Calculated properties

When Co₂GaScY in Imm2, no. 44 is calculated with r²SCAN (remark: metallic, and in good metals electrons carry most of the heat), the K/G is 2.70, the longitudinal sound velocity is 4.82 km s⁻¹, the speed of sound (transverse waves) is 2.40 km s⁻¹, the Debye velocity is 2.69 km s⁻¹, the Debye temperature θD is 311 K and the glass limit of κ_lat is 0.81 W/m·K. When IMgSbSr in R3̄m, no. 166 is calculated with r2SCAN+rVV10, the K/G is 1.72, the longitudinal sound velocity is 3.09 km s⁻¹, the speed of sound (transverse waves) is 1.77 km s⁻¹, the Debye velocity is 1.96 km s⁻¹, the Debye temperature θD is 178 K and the glass limit of κ_lat is 0.34 W/m·K. We ran r²SCAN on AlBi₂Hf₃Zr₃ in P6̄2m, no. 189 (remark: metallic, and in good metals electrons carry most of the heat) and found that its K/G is 1.84, its longitudinal sound velocity is 4.27 km s⁻¹, its speed of sound (transverse waves) is 2.40 km s⁻¹, its Debye velocity is 2.67 km s⁻¹, its Debye temperature θD is 281 K and its glass limit of κ_lat is 0.63 W/m·K. When B₉CaN in R3̄m, no. 166 is calculated with r²SCAN, the K/G is 1.20, the longitudinal sound velocity is 12.7 km s⁻¹, the speed of sound (transverse waves) is 7.99 km s⁻¹, the Debye velocity is 8.79 km s⁻¹, the Debye temperature θD is 1296 K and the glass limit of κ_lat is 3.9 W/m·K.